Computed values

formula; case; functional; remark; result
interface between Sr3Sb and HfO2; -; r²SCAN; "a learned potential made the glass; this method failed a lab check: effective work function on HfO₂"; effective work function of the metal on the dielectric 3.163 eV
CrP2 on Ge(111); -; r2SCAN with HSE06 band edges; this method failed its lab check; "φ_Bn 0.68 eV; φ_Bp -0.02 eV"
TiO2(100) (rutile type) with a Co(0001) overlayer; -; r2SCAN+rVV10; this method failed a lab check: a work of adhesion's change between two substrates; "work of separation W_sep 1.11 J m⁻²; effective work of adhesion min(W_sep, 2γ_metal) 1.11 J m⁻²; contact angle (CA) 124 °"
Si(110)–CoSi interface, with Y segregated at the interface; -; r²SCAN; -; interface energy per unit area 0.84 J m⁻²
La in place of W at the interface of WSi2(110) on Si(001); 0.56×10¹⁴ per cm²; r²SCAN; "another sort of site lies lower; an idealized interface; this method failed its lab check"; "interfacial segregation energy relative to bulk WSi2 -5.80 eV; change in the conduction-band Schottky barrier with dopant segregation (doped − undoped) -0.07 eV"
Si(111)–Cr3Si interface; -; r2SCAN with HSE06 band edges; this method failed its lab check; "φ_Bn 0.47 eV; φ_Bp 0.65 eV"
junction between Hg0.0625Mg0.9375S and Si0.09375Ge0.90625, strained to Ge (110); -; HSE06 with spin–orbit coupling; this method failed a lab check: barrier for electrons; ΔE_c (second layer relative to the first layer) -0.126 eV
MoSi2(001) deposited on Rb2HgO2(001); -; r2SCAN+rVV10; this method failed a lab check: work of separation; work of separation W_sep 0.30 J m⁻²